DFT results

Al4 In1 Sb5 (No. 82) was studied in DFT-HSE06, where its theoretical lowest direct bandgap equals 1.802 eV.

Within PET-OMat-S (machine-learned potential), Ni1 Si4 Ti1 (No. 166) (remark: without LO-TO splitting) is found to have a highest-frequency Γ mode without LO–TO splitting of 390 1/cm.

Within DFT (LDA), half-Heusler MgCuSb (F-43m) is found to have a N(E) within ~0.4 eV of EF of 0.128 states/eV per atom.

half-Heusler TaFeSb (F-43m) (+1.6% biaxial strain in the (111) plane) was studied in DFT-r2SCAN, where its E_strain equals 8.301 meV per atom and its average in-plane normal stress (+ tensile, − compressive) equals 4.787 GPa.

Within DFT-r2SCAN, SrSnP (P4/nmm) is found to have an out-of-plane (c-axis) ρλ product of 84.94 10⁻¹⁶ Ω m².

Within SG4, Al1 Ni1 Sb1 (No. 216) is found to have a bulk modulus of 116 GPa.

Within MACE-MPA-0 (machine-learned potential), Bi3 Cs1 Mg4 (No. 123) is found to have a min. optical phonon freq. at Γ (imag. as negative) of 37.06 1/cm.

Ag1 Au2 In2 Ni1 (No. 5) (+1% biaxial strain parallel to (010)) was studied in DFT-PBEsol, where its min. optical phonon freq. at Γ (imag. as negative) equals 31.49 1/cm.

Br1 Cs1 I2 (No. 166) was studied in PET-MAD-S 1.6 (machine-learned potential), where its E_f equals -1.08 eV atom⁻¹.

Within GFN1-xTB (tight binding), Al5 In1 P6 (No. 21) is found to have a bulk modulus of 70 GPa.

Within DFT-r2SCAN, Ga1 Ti1 Zr2 (No. 123) (using the Zr2TiSn cell parameters) is found to have a N(E) within ~0.2 eV of EF of 1.011 states/eV per atom, a polarization-averaged intraband plasma energy of 3.620 eV, an intraband plasma energy for polarisation parallel to the basal plane of 3.734 eV, an intraband plasma frequency ωp (E ∥ c) of 3.381 eV, a (ρλ)_avg over directions of 12.57 10⁻¹⁶ Ω m² and a ρλ figure of merit for basal-plane transport of 11.97 10⁻¹⁶ Ω m².

Co1 Cr1 Cu2 O4 (No. 12) (-1.2% biaxial strain parallel to (001)) was studied in DFT-PBEsol, where its cell volume per atom equals 9.9 Å³ per atom.

Within PET-MAD-S 1.6 (machine-learned potential), Cu2 Ga2 Y1 Zr1 (No. 187) is found to have a min. optical phonon freq. at Γ (imag. as negative) of 75.80 1/cm.

Within HSEsol, Pb1 Se2 Sr1 (No. 123) is found to have a theoretical lowest direct bandgap of 1.247 eV.

InTeS (Cmcm) (at 3 GPa) was studied in DFT-HSE06 (remark: doubtful: the k-points may have missed a band edge, or a crossing of bands), where its N(E) within ~0.2 eV of EF equals 0.041 states/eV per atom.

Ti4Zn3 (P6/mmm) was studied in DFT-PBEsol (remark: doubtful), where its basal-plane ρe-ph at 300 K equals 53.19 μΩ cm, its phonon resistivity ρph parallel to c at T = 300 K equals 45.94 μΩ cm, its electron-phonon coupling constant λ equals 0.719 and its electron mean free path λ (300 K) equals 1.963 nm.

Ba2 Ca1 O6 Ta1 (No. 12) was studied in r²SCAN+D3(BJ)-ATM, where its N(E) within ~0.2 eV of EF equals 0.951 states/eV per atom.

Co3 Ge1 La2 (No. 166) was studied in PET-OMat-S (machine-learned potential), where its min. optical phonon freq. at Γ (imag. as negative) equals 36.37 1/cm.

Within HISS, F6 Tl2 Zr1 (No. 164) (+3% biaxial strain parallel to (0001)) is found to have a theoretical lowest direct bandgap of 6.761 eV.

Bi2 O8 Sr3 (No. 166) was studied in DFT-r2SCAN, where its theoretical band-gap energy equals 1.74 eV.

C1 Ge1 Si6 (No. 6) was studied in DFT-PBEsol, where its cell volume per atom equals 17.5 Å³ per atom.

Within GW (G0W0@HSE06), As1 Ir1 Te1 (No. 198) is found to have a theoretical band-gap energy of 1.37 eV.

MgCdGe2P4 (I-4) was studied in DFT-PBEsol (remark: doubtful), where its average electron effective mass equals 0.17 m_e.

Hg1 Mg1 O2 (No. 166) (at a pressure of 8 GPa) was studied in DFT-PBEsol, where its cell volume per atom equals 12.4 Å³ per atom.

Within DFT-r2SCAN, NbWGe2Si2 (P4mm) is found to have a ρ(300 K) of 18.1 μΩ cm.

Cd3 Mg2 S1 Se4 (No. 160) (+1.5% biaxial strain parallel to (0001)) was studied in DFT-PBEsol (remark: doubtful), where its ε(0) equals 9.5.

Within DFT-HSE06, lead titanate (No. 11) is found to have a theoretical band-gap energy of 4.08 eV.

Mg3Cd5S8 (R3m) was studied in MS-B86bl, where its theoretical band-gap energy equals 2.07 eV.

ZnS (P63mc) (+3% biaxial strain in the (0001) plane, other dimensions held) was studied in DFT-r2SCAN, where its E_strain equals 19.53 meV per atom and its average in-plane normal stress (+ tensile, − compressive) equals 4.986 GPa.

Within DFT-r2SCAN, Ir1 Mo1 (No. 187) is found to have a ρλ figure of merit for basal-plane transport of 6.102 10⁻¹⁶ Ω m² and an out-of-plane (c-axis) ρλ product of 5.771 10⁻¹⁶ Ω m².

Ag2 Be1 Ge1 O4 (No. 82) was studied in DFT-HSE06, where its theoretical band-gap energy equals 2.20 eV.

Within rVV10, B1 C1 Hf2 (No. 38) is found to have an E_f of -0.41 eV atom⁻¹.